Formula, Symmetry, Case, Functional, Remark, Result
Rb2AcBiS4, P2/m, at 2 GPa, HSE06, -, calculated smallest direct gap 2.888 eV
HfMgB4, P6/mmm, 1/1 SL, HSE06, -, density of states within about 0.4 eV of the Fermi level 0.110 states/eV per atom
CsAlSe3, Cc, (001) in-plane biaxial strain of +0.8%, BEEF-vdW, -, volume 36.5 Å³ per atom
Mg2MnI6, C2/m, -, LDA, -, magnetic moment 0.56 μB per atom
CdZn2STe2, I-4m2, +1.5% uniaxial deformation along [001], PBEsol, without LO-TO splitting, highest zone-center phonon 257 cm⁻¹
HfRuCoAl, F-43m, -, HLE17, -, density of states within about 0.2 eV of the Fermi level 0.143 states/eV per atom
NaYSSe, R3m, -, RPA@r²SCAN, -, formation energy -2.12 eV per atom
AlB2-type TiB2, P6/mmm, -, r²SCAN+rVV10, -, density of states within about 0.2 eV of the Fermi level 0.129 states/eV per atom
V2Sn, I4/mmm, external pressure of 9 GPa, HSE06, without LO-TO splitting, highest zone-center phonon 291 cm⁻¹
Hf2Ti3VIn2C2, Fmmm, -, SevenNet-0 (machine-learned potential), -, formation energy -0.51 eV per atom
LaAgW2O8, I-4, -, PBEsol, -, mean electronic relative permittivity 4.669; long-wavelength refractive index (mean over directions) 2.161; birefringence (extraordinary less ordinary index) -0.019
orthorhombic SnSe, Pnma, "uniaxial strain ∥ [100]: +1.6%, transverse dimensions constant", r²SCAN+rVV10, without LO-TO splitting, highest zone-center phonon 192 cm⁻¹
MoAg, Amm2, -, PBEsol, -, formation energy 0.46 eV per atom
La3CSb, Pm-3m, -, PBEsol, -, "Drude plasma energy (mean over directions) 4.198 eV; resistivity times mean free path, ρλ (mean over directions) 14.09 10⁻¹⁶ Ω m²; Poisson's ratio (Hill average) 0.252; longitudinal speed of sound in a polycrystal 4.255 km/s; transverse speed of sound in a polycrystal 2.449 km/s; elastic Debye temperature 270.8 K"
InGa5As6, P3m1, -, PBEsol, -, elastic constant C44 33.89 GPa; Poisson's ratio (Hill average) 0.255; Vickers hardness (empirical estimate) 5.714 GPa; longitudinal speed of sound in a polycrystal 4.634 km/s; transverse speed of sound in a polycrystal 2.658 km/s; elastic Debye temperature 306.5 K
VNbC2, P-6m2, -, HSE06, -, bulk modulus 261 GPa